DFT results

Calculations on SrAl2Te4 [I422] with hybrid DFT (HSE06) yield a theoretical direct gap E$_g$^dir of 2.34 eV and a theoretical band-gap energy (incl. SOC) of 1.99 eV.

With DFT (r2SCAN), we obtain for Ag16Cd7TcSi8O32 [P1] a cell volume per atom of 13.4 A^3/atom.

Calculations on Bi3SbS6 [R3m] with HSE06+D3 yield a cell volume per atom of 24.4 A^3/atom.

With GW (G0W0 from r2SCAN), we obtain for AlAgTe$_2$ [I$\bar{4}$2d] (start: r²SCAN) a theoretical band gap of 2.51 eV. Experiment gives it a band gap of 2.2 eV (chalcopyrite).

With DFT (r2SCAN), we obtain for the (10-10) surface of Hf5Al3N [P63/mcm] a workfunction of 4.64 eV.

With r2SCAN+rVV10, we obtain for a neutral Ag vacancy in Ag2Ga2Te3Se [C2] (Ag-rich) a formation enthalpy of 0.38 eV.

With hybrid DFT (HSE06), we obtain for Ca$_9$Si$_5$ [P6$_3$/m] a theoretical band gap of 0.61 eV.

With r2SCAN+rVV10, we obtain for InLa$_3$Br$_3$ [Pm$\bar{3}$m] a formation energy of -1.54 eV per atom.

Calculations on ReNa$_2$Br$_6$ [R$\bar{3}$] with hybrid DFT (HSE06) yield a theoretical band gap of 2.76 eV.

With DFT (r2SCAN), we obtain for the (013) surface of MoWZr [Imma] a surface energy per unit area of 2.93 J m-2.

Calculations on the (20$\bar{2}$1) surface of D019 AlZr$_3$ with DFT (r2SCAN) yield a surface energy per unit area of 1.77 J m-2.

With DFT (r2SCAN), we obtain for AlNb [Cmmm] a cell volume per atom of 16.7 A^3/atom.

Calculations on Ti$_2$HfN$_3$ [P$\bar{3}$m1] with DFT (r2SCAN) yield a bulk elastic modulus of 277 GPa.

With r2SCAN, harmonic, we obtain for quadruple perovskite Ru$_4$Cu$_3$SrO$_{12}$ a frequency of the lowest-lying optic mode at the Brillouin-zone centre (r²SCAN, imaginary taken as negative) of 139 cm⁻¹, a highest q = 0 phonon frequency from the analytic part of the r2SCAN dynamical matrix of 590 cm⁻¹, a r2SCAN frequency of the softest cell-doubling mode (imaginary shown as negative) of 101 cm⁻¹, a phonon ω$_{min}$ (r2SCAN, negative if imaginary, else 0) of 0 cm⁻¹, a maximum phonon frequency (r2SCAN) of 615 cm⁻¹ and a centre of gravity of the r²SCAN vibrational density of states of 352 cm⁻¹.

Calculations on AlAsO$_4$ [Cmmm] with DFT (r2SCAN) yield a theoretical band gap of 2.32 eV.

With DFT (r2SCAN), we obtain for Sc4Hf12ON15 [Im-3m] (no spin) a formation energy of -2.04 eV per atom.

With DFT (r2SCAN), we obtain for In$_2$RuLa [Cmcm] a formation energy of -0.52 eV per atom.

With a search for surface states (r2SCAN), we obtain for BeCu$_2$SiTe$_4$ [I$\bar{4}$2m] (remark: may differ on a face or cut of like energy; a narrow gap among heavy atoms, without spin-orbit coupling) a theoretical band gap narrowing due to unoccupied surface states of 0.02 eV, a theoretical energy by which filled surface states extend into the bandgap of 0.00 eV and a theoretical part of the energy gap E$_g$ taken up by surface states of 0.02 eV.

Calculations on Mg3Au2Sn [P-3m1] with DFT (r2SCAN) yield a ρ$_{calc}$ of 8.42 g/cm3, an energy relative to competing phases of 95 meV per atom, a cohesive energy per atom of 2.94 eV per atom and a D(E$_F$) of 0.27 per eV per atom.

Calculations on alpha-Sr$_2$GeN$_2$ with DFT (r2SCAN) yield a formation energy of -0.82 eV per atom.

With r2SCAN+rVV10, we obtain for TiMg$_4$N$_4$ [P$\bar{1}$] an elastic shear modulus of 76 GPa and an E of 191 GPa.

With r2SCAN+rVV10, we obtain for Cd$_3$SrO$_4$ [Cmmm] a net magnetization of 0.00 μ_B/atom.

Calculations on Be$_2$ZnS$_3$ [Fdd2] with DFT (r2SCAN) yield an elastic shear modulus of 55 GPa and an E of 137 GPa.

With DFT (r2SCAN), we obtain for the (100) surface of Ba6Sb3O2 [C2/m] a surface energy per unit area of 0.37 J m-2.